GGA-PBEsol predicts that the (110) surface of PtPdZn2 (space group Cmcm) (10.4 Å film) has an average distance from each atom to its closest neighbor of 2.565 Å, a separation of the film's two opposite outermost atomic planes of 8.995 Å and a separation of the closest pair of atoms of 2.501 Å.
GGA-PBEsol predicts that the (110) face of Ni2Pt (space group #139) (5.6 Å slab) has an average distance from each atom to its closest neighbor of 2.436 Å, a separation of the film's two opposite outermost atomic planes of 3.777 Å and a separation of the closest pair of atoms of 2.369 Å.
GGA-PBEsol predicts that a (100)-oriented film of vanadium dioxide (thickness ≈ 11 Å, Se substituted for the outermost O) has an average distance from each atom to its closest neighbor of 1.912 Å, a geometric thickness (center to center of the outermost atoms) of 12.49 Å and a shortest interatomic distance between a substituted site and the remainder of the film of 2.420 Å.
GGA-PBEsol predicts that the (110) surface of Cu (space group Fm-3m) (8.8 Å film) has an average distance from each atom to its closest neighbor of 2.459 Å, a separation of the film's two opposite outermost atomic planes of 7.388 Å and a separation of the closest pair of atoms of 2.445 Å.
r²SCAN+rVV10 gives an atomically thin sheet of tin monoxide (space group #31) (1-layer-thick film) an average distance from each atom to its closest neighbor of 2.112 Å, a geometric thickness (center to center of the outermost atoms) of 2.642 Å and an a-axis length of 3.328 Å.
GGA-PBE gives the (001) surface of fcc Fe (space group Fm-3m) (7.0 Å film) (remark: not the ground state) an average distance from each atom to its closest neighbor of 2.463 Å and a separation of the closest pair of atoms of 2.463 Å.
GGA-PBE gives the (11-20) face of ClI2Na3 (space group #164) (8.8 Å slab) an average distance from each atom to its closest neighbor of 2.919 Å, a separation of the film's two opposite outermost atomic planes of 7.226 Å and a separation of the closest pair of atoms of 2.724 Å.
GGA-PBEsol gives the (11-20) face of Al2GaSb3 (space group #156) (8.7 Å slab) an average distance from each atom to its closest neighbor of 2.647 Å, a separation of the film's two opposite outermost atomic planes of 7.141 Å and a separation of the closest pair of atoms of 2.627 Å.
r²SCAN gives the (010) face of Cd2HgSTe2 (space group #44) (8.9 Å slab) an average distance from each atom to its closest neighbor of 2.657 Å, a separation of the film's two opposite outermost atomic planes of 7.296 Å and a separation of the closest pair of atoms of 2.506 Å.
GGA-PBE gives a (010)-oriented film of HfSi2Ti (~10 Å thick, indexed on the ordered crystal's axes, outermost Hf replaced by Nb) an average distance from each atom to its closest neighbor of 2.506 Å, a geometric thickness (center to center of the outermost atoms) of 9.234 Å and a shortest interatomic distance between a substituted site and the remainder of the film of 2.476 Å.
PBE+D3(BJ) predicts that an atomically thin sheet of S4TaW (space group #12) (2 layers thick) has an average distance from each atom to its closest neighbor of 2.424 Å, a geometric thickness (center to center of the outermost atoms) of 9.154 Å and an average interlayer distance d of 5.993 Å.
PBE+D3(BJ) gives an atomically thin sheet of S2Se2SnZr (space group #6) (1-layer-thick film) an average distance from each atom to its closest neighbor of 2.581 Å, a geometric thickness (center to center of the outermost atoms) of 3.134 Å, an a-axis length of 3.670 Å and a unit cell dimension b of 6.578 Å.
GGA-PBE predicts that the (10-10) surface of wurtzite AlN (space group P63mc) (13.5 Å film) has an average distance from each atom to its closest neighbor of 1.864 Å, a separation of the film's two opposite outermost atomic planes of 11.69 Å and a separation of the closest pair of atoms of 1.779 Å.
DFT-LDA predicts that the (11-20) surface of Ge3C (space group P3m1) (3.6 Å film) has an average distance from each atom to its closest neighbor of 2.048 Å, a separation of the film's two opposite outermost atomic planes of 2.942 Å and a separation of the closest pair of atoms of 1.831 Å.
GGA-PBE predicts that the (010) face of C54-titanium disilicide (8.3 Å slab) has an average distance from each atom to its closest neighbor of 2.515 Å, a separation of the film's two opposite outermost atomic planes of 7.169 Å and a separation of the closest pair of atoms of 2.502 Å.
GGA-PBEsol predicts that the (100) face of titanium monosilicide (space group #65) (5.4 Å slab) has an average distance from each atom to its closest neighbor of 2.641 Å, a separation of the film's two opposite outermost atomic planes of 3.693 Å and a separation of the closest pair of atoms of 2.634 Å.
DFT-LDA predicts that the (0001) surface of MnCo2 (space group P-3m1) (5.9 Å film) (remark: doubtful) has an average distance from each atom to its closest neighbor of 2.341 Å, a separation of the film's two opposite outermost atomic planes of 3.777 Å and a separation of the closest pair of atoms of 2.341 Å.
r²SCAN predicts that the (010) face of Al2AsN (space group #8) (5.4 Å slab) has an average distance from each atom to its closest neighbor of 1.972 Å, a separation of the film's two opposite outermost atomic planes of 4.487 Å and a separation of the closest pair of atoms of 1.773 Å.
rev-vdW-DF2 gives a sheet of CuAlPBr (space group R3m) (1 layer) an average distance from each atom to its closest neighbor of 2.351 Å, a geometric thickness (center to center of the outermost atoms) of 3.709 Å and an a-axis length of 3.884 Å.
GGA-PBE predicts that the (11-20) surface of TiTaAlC (space group P-3m1) (4.6 Å film) has an average distance from each atom to its closest neighbor of 2.245 Å, a separation of the film's two opposite outermost atomic planes of 3.082 Å and a separation of the closest pair of atoms of 2.019 Å.
GGA-PBE predicts that a sheet of Bi2Cl3I3 has an average distance from each atom to its closest neighbor of 2.867 Å, a geometric thickness (center to center of the outermost atoms) of 3.858 Å, an a-axis length of 7.423 Å, a unit cell dimension b of 12.94 Å and an avg. distance from Cl to its 2 NNs of 2.775 Å.
GGA-PBEsol gives the (11-20) face of CoMn (space group #187) (6.1 Å slab) (remark: doubtful) an average distance from each atom to its closest neighbor of 2.324 Å, a separation of the film's two opposite outermost atomic planes of 4.665 Å and a separation of the closest pair of atoms of 2.291 Å.
GGA-PBEsol gives the (010) surface of IrWO5 (space group Amm2) (7.8 Å film) an average distance from each atom to its closest neighbor of 1.869 Å, a separation of the film's two opposite outermost atomic planes of 8.403 Å and a separation of the closest pair of atoms of 1.802 Å.
r²SCAN+D3(BJ) gives a sheet of WMoS3Se (space group Cm) (2 layers) an average distance from each atom to its closest neighbor of 2.419 Å, a geometric thickness (center to center of the outermost atoms) of 9.577 Å and an average interlayer distance d of 6.311 Å.